- Zn7S6Te in R3m, neutral S vacancy (site 3 of 6), 42-atom cell, from the pure elements: r²SCAN+D3(BJ)-ATM+SOC (remark: doubtful: it includes the strain energy of another functional's geometry) formation enthalpy 4.41 eV
- LaNi$_4$Au in P$\bar{6}$m2, neutral lanthanum vacancy ($\mathrm{V_{La}}$), 36-atom cell, from the pure elements: optB88-vdW (remark: doubtful: it includes the strain energy of another functional's geometry) formation enthalpy 4.25 eV
- HfGe3O8 in C2/m, neutral O vacancy (site 3 of 3), 36-atom cell, from the pure elements: DFT-r2SCAN formation enthalpy 5.05 eV
- KVS2O8 in C2/m, neutral O vacancy (site 3 of 3), 36-atom cell, from the pure elements: DFT-PBEsol formation enthalpy 3.11 eV
- ZrTa3Al2C2 in P3m1, neutral Al interstitial, 32-atom cell, from the pure elements: mBEEF (remark: doubtful: it includes the strain energy of another functional's geometry) formation enthalpy 1.27 eV
- Cd$_3$HgZn$_3$S$_7$ in R3m, neutral cadmium vacancy ($\mathrm{V_{Cd}}$) (site 2 of 3), 42-atom cell, from the pure elements: DFT-HSE06 (remark: doubtful: it includes the strain energy of another functional's geometry) formation enthalpy 4.58 eV
- Ti$_4$Ir$_3$ in P$\bar{1}$, neutral iridium vacancy ($\mathrm{V_{Ir}}$) (site 3 of 3), 28-atom cell, Ti-rich: DFT-HSE06 (remark: doubtful: it includes the strain energy of another functional's geometry) formation enthalpy 0.39 eV
- HfAgZn in P-62m, neutral Ag-on-Hf antisite, 27-atom cell, from the pure elements: DFT-r2SCAN formation enthalpy 0.80 eV
- Ti3WSi8 in C222, neutral Ti vacancy (site 1 of 2), 24-atom cell, from the pure elements: DFT-r2SCAN formation enthalpy 3.56 eV
- In$_2$GaPSb$_2$ in P3m1, neutral antisite phosphorus on the indium sublattice ($\mathrm{P_{In}}$) (next to 3 P and 1 Sb), 24-atom cell, from the pure elements: DFT-r2SCAN formation enthalpy 2.62 eV
- Sr$_2$RuRhSi$_2$ in P$\bar{4}$m2, neutral silicon vacancy ($\mathrm{V_{Si}}$), 24-atom cell, from the pure elements: DFT-HSE06 (remark: doubtful: it includes the strain energy of another functional's geometry) formation enthalpy 3.43 eV
- Hf$_4$ZrS$_8$Te$_2$ in P3m1, neutral sulfur vacancy ($\mathrm{V_{S}}$) (site 4 of 8), 45-atom cell, from the pure elements: rVV10 formation enthalpy 4.12 eV